The Si_Ge–N_Ge pair in diamond-cubic Ge [Fd-3m] (at the measured lattice, charge 0, spin 1/2, about Cs symmetry, nucleus: Ge with 4 Ge at 2.45 Å, 4.0 Å from the atom with the most spin, mean of 2 alike) was studied in HSE06 (remark: the isotropic part lacks core polarization), where its isotropic ⁷³Ge hyperfine coupling a equals -13.3 MHz and its axial ⁷³Ge hyperfine coupling b (A∥ = a + 2b) equals -2.01 MHz.
Within r2SCAN-D4//ωB97X-D3(BJ), the gas-phase dissociative ionization e⁻ + LaEt3 → LaEt2⁺ + C2H5 + 2 e⁻ (remark: not checked against measurements) is found to have a thermochemical threshold energy at 0 K of 7.12 eV.
A Re_Si center in 4H-CSi [P63mc] (most stable configuration of each charge state) was studied in DD-r2SCAN (remark: not checked against measurements), where its relaxation volume (charge -1, Fermi level at the valence band top) equals 7.6 Å³, its relaxation volume (charge -1, Fermi level at the conduction band bottom) equals 7.1 Å³, its slope of the formation energy with tensile biaxial strain in the (001) plane (charge -1, Fermi level at the valence band top) equals -175 meV/% and its slope of the formation energy with tensile strain under uniaxial stress along [100] (charge -1, Fermi level at the valence band top) equals -70 meV/%.
Within RPBE//rev-vdW-DF2, the reaction Cu(Me-amd)* → Cu* + Me-amd* on Al-terminated θ-CuAl2(001) (Me-amd: N,N'-dimethylacetamidinate) (remark: the saddle has no imaginary mode on a rigid slab) is found to have an activation barrier from the adsorbed reactant of 0.42 eV and an energy of the transition state relative to the gas-phase reactant of -2.99 eV.
W on Al's site in wurtzite AlN [P63mc] (charge -1, spin 2, about Cs symmetry, nucleus: Al with 4 N at 1.85 to 1.91 Å, 3.07 Å from the atom with the most spin) was studied in DD-PBE0 on HSE06 geometries (remark: sensitive to the k-mesh), where its net spin on the atom (in its Voronoi cell) equals 0.013 electrons.
gaseous HfCpBr (name: bromo(cyclopentadienyl)hafnium) was studied in G0W0@ωB97X-D3(BJ)//ωB97X-D3(BJ) (remark: not checked against measurements; a ground state's spin is unsure; spin-contaminated), where its binding energy of occupied level 7 (counted from the highest, with levels of like energy grouped) equals 14.4 eV, its binding energy of occupied level 8 (counted from the highest, with levels of like energy grouped) equals 18.1 eV, its binding energy of occupied level 9 (counted from the highest, with levels of like energy grouped) equals 18.6 eV, its binding energy of occupied level 10 (counted from the highest, with levels of like energy grouped) equals 22.9 eV, its binding energy of occupied level 11 (counted from the highest, with levels of like energy grouped) equals 23.1 eV and its binding energy of occupied level 12 (counted from the highest, with levels of like energy grouped) equals 27.6 eV.
The removal of one surface atom as AuCl(g) on initially bare Au(111), after adsorbing 3.4 Cl per nm² (0.87 nm² cell) was studied in rev-vdW-DF2//r2SCAN+rVV10 (remark: not checked against measurements; an upper bound), where its removal energy (at the easiest site found, with any ligands taken from the surface) equals 3.15 eV.
Within PBEsol ΔSCF on r2SCAN+rVV10 geometries, a surface Co atom (bonded to 9 Co, and to F of the adsorbate; level with the adsorbate-free surface's top heavy atom; one of 6 alike) beside reacted SF4 (split into F2S (on Co) and 2 × F (on Co)) on bare Co(0001) surface (θ = 1.19 nm⁻²) (remark: its lab check passed, but had no case like this; other products may be lower; about the mean of a spin-split line) is found to have a core-level Co 2p3/2 binding-energy shift (relative to the substrate's own line) of -0.17 eV.